Calculated properties

Calculations on BaSrTi2O6 (BST50) in R3m (under biaxial strain of +1% in the (0001) plane) with PBEsol+SOC yield an energy relative to the unstrained cell of 2.571 meV/atom and a mean in-plane stress, positive in tension of 3.298 GPa.
With GFN1-xTB (tight binding), we obtain for Ga2PAs in Cm (uniaxial strain ε = -1.6% along [001]) an energy relative to the unstrained cell of 1.388 meV/atom and a uniaxial stress, positive in tension of -1.209 GPa.
Calculations on SiGe in P-6m2 (under biaxial strain of -1.6% in the (0001) plane) with MACE-MPA-0 (machine-learned potential) yield an energy relative to the unstrained cell of 6.646 meV/atom and a mean in-plane stress, positive in tension of -3.131 GPa.
Calculations on Y3InN4 in R-3m (uniaxial strain ε = -1.6% along [0001]) with DFT (r2SCAN) yield an energy relative to the unstrained cell of 3.521 meV/atom and a uniaxial stress, positive in tension of -4.695 GPa.
Calculations on Ge2As2Te5 in P-3m1 (uniaxial strain ε = +1% along [11-20]) with DFT (LDA) yield an energy relative to the unstrained cell of 0.634 meV/atom and a uniaxial stress, positive in tension of 0.788 GPa.
With MACE-MPA-0 (machine-learned potential), we obtain for CaMgF4 in Cmmm (uniaxial strain ε = +2.4% along [100]) an energy relative to the unstrained cell of 3.273 meV/atom and a uniaxial stress, positive in tension of 3.111 GPa.
Calculations on MnFe3 in P2/m ([001]–[010] shear strain: +2.25%) with PET-OMat-S (machine-learned potential) yield an energy relative to the unstrained cell of 1.855 meV/atom and a shear stress of 2.360 GPa.
Calculations on CdZnW2O8 in P2 (-0.8% biaxial strain in the (100) plane) with PET-MAD-S 1.6 (machine-learned potential) yield an energy relative to the unstrained cell of 0.944 meV/atom and a mean in-plane stress, positive in tension of -1.627 GPa.
With PET-OMat-S (machine-learned potential), we obtain for Ru3RhCo2Al6 in Cmmm (-0.8% biaxial strain in the (001) plane) an energy relative to the unstrained cell of 1.778 meV/atom and a mean in-plane stress, positive in tension of -2.776 GPa.
With GFN1-xTB (tight binding), we obtain for rock-salt SiC in Fm-3m (+2.4% uniaxial strain along [111]) an energy relative to the unstrained cell of 8.727 meV/atom and a uniaxial stress, positive in tension of 12.48 GPa.
Calculations on beta-silicon nitride (under biaxial strain of -2.4% in the (10-10) plane) with RPBE yield an energy relative to the unstrained cell of 18.22 meV/atom and a mean in-plane stress, positive in tension of -11.63 GPa.
Calculations on CSi3 in P-4m2 (+2.25% shear strain between [100] and [001]) with DFT (r2SCAN) (remark: doubtful: it includes the strain energy of another functional's geometry) yield an energy relative to the unstrained cell of 2.910 meV/atom.
Calculations on Ga3AlN4 in P3m1 (under biaxial strain of -2.4% in the (10-10) plane) with GFN1-xTB (tight binding) yield an energy relative to the unstrained cell of 9.431 meV/atom and a mean in-plane stress, positive in tension of -5.026 GPa.
Calculations on MnFeNi6 in P4/mmm (under biaxial strain of +1.2% in the (001) plane) with MEAM (force field) yield an energy relative to the unstrained cell of 2.152 meV/atom and a mean in-plane stress, positive in tension of 2.524 GPa.
With rigid-ion Morse (force field), we obtain for Mg2SiO4 (magnesium orthosilicate) in Fd-3m ([001]–[110] shear strain: +5.4%) an energy relative to the unstrained cell of 9.446 meV/atom and a shear stress of 5.780 GPa.
Calculations on TiSi (titanium monosilicide) in Cmmm (under biaxial strain of +1.5% in the (010) plane) with PET-OMat-S (machine-learned potential) yield an energy relative to the unstrained cell of 2.531 meV/atom and a mean in-plane stress, positive in tension of 1.613 GPa.
With PET-MAD-S 1.6+D3(BJ) (machine-learned potential), we obtain for BiSbSeTe2 in Cm (-2.4% uniaxial strain along [100], other dimensions held) an energy relative to the unstrained cell of 2.133 meV/atom and a uniaxial stress, positive in tension of -0.931 GPa.
Calculations on NaBeSb in P63/mmc (under biaxial strain of -2.4% in the (0001) plane) with PBEsol+D3 yield an energy relative to the unstrained cell of 13.61 meV/atom and a mean in-plane stress, positive in tension of -4.304 GPa.
Calculations on CdZn2O3 in Cm (under biaxial strain of +1.2% in the (001) plane) with PET-OMat-S (machine-learned potential) yield an energy relative to the unstrained cell of 2.177 meV/atom and a mean in-plane stress, positive in tension of 2.075 GPa.
Calculations on a two-dimensional crystal of CoCrCl6 (+2% uniaxial strain along the shortest lattice vector) with MACE-MPA-0 (machine-learned potential) yield an energy relative to the unstrained cell of 0.630 meV/atom and a uniaxial stress, positive in tension of 0.338 N/m.
Calculations on WGe2SiO8 in Immm (-1.2% biaxial strain in the (001) plane) with PET-MAD-S 1.6 (machine-learned potential) yield an energy relative to the unstrained cell of 5.841 meV/atom and a mean in-plane stress, positive in tension of -8.544 GPa.
Calculations on GeSi2 in Cm (uniaxial ε_[001] = +1.5%, ε⊥ = 0) with PET-OMat-S (machine-learned potential) yield an energy relative to the unstrained cell of 2.105 meV/atom and a uniaxial stress, positive in tension of 2.103 GPa.
With PET-MAD-S 1.6 (machine-learned potential), we obtain for Ag2PbSnS4 in C2/m (uniaxial ε_[100] = +1.6%, ε⊥ = 0) an energy relative to the unstrained cell of 1.381 meV/atom and a uniaxial stress, positive in tension of 1.290 GPa.
Calculations on ZrTa2TiSi4 in Pmm2 (uniaxial strain ε = +0.75% along [010]) with MACE-MPA-0 (machine-learned potential) yield an energy relative to the unstrained cell of 0.352 meV/atom and a uniaxial stress, positive in tension of 0.966 GPa.
Calculations on TiWAl6 in C2/m (+1.5% uniaxial strain along [010]) with EAM (force field) (remark: doubtful: it relaxed to a cell whose proportions differ from the given one's by over 8%) yield an energy relative to the unstrained cell of 0.535 meV/atom and a uniaxial stress, positive in tension of 0.645 GPa.
With PBE+D3(BJ), we obtain for BiSb3S2Te4 in R3m (under biaxial strain of -1.2% in the (001) plane) an energy relative to the unstrained cell of 1.994 meV/atom and a mean in-plane stress, positive in tension of -0.949 GPa.
With rigid-ion Morse (force field), we obtain for SnSiO4 in P2 (under biaxial strain of +1.2% in the (100) plane) an energy relative to the unstrained cell of 0.763 meV/atom and a mean in-plane stress, positive in tension of 0.709 GPa.
Calculations on InGaSe2 in R3m (uniaxial strain ε = +3% along [1-100]) with DFT (LDA) yield an energy relative to the unstrained cell of 5.036 meV/atom and a uniaxial stress, positive in tension of 2.050 GPa.
With PET-MAD-S 1.6 (machine-learned potential), we obtain for YLuSi2O7 in C2 (uniaxial strain ε = -1.6% along [001]) an energy relative to the unstrained cell of 1.250 meV/atom and a uniaxial stress, positive in tension of -1.933 GPa.
Calculations on O3-NaRhO2 (under biaxial strain of -0.75% in the (0001) plane) with DFT (PBE) yield an energy relative to the unstrained cell of 1.143 meV/atom and a mean in-plane stress, positive in tension of -2.183 GPa.
Calculations on Ba2SrTi3O9 in Pmm2 (-1% uniaxial strain along [100]) with rigid-ion Morse (force field) (remark: doubtful) yield an energy relative to the unstrained cell of 0.578 meV/atom and a uniaxial stress, positive in tension of -1.476 GPa.
Calculations on tetragonal zircon bismuth vanadate in I41/amd (under biaxial strain of +1.2% in the (001) plane) with MACE-MPA-0 (machine-learned potential) yield an energy relative to the unstrained cell of 2.069 meV/atom and a mean in-plane stress, positive in tension of 1.793 GPa.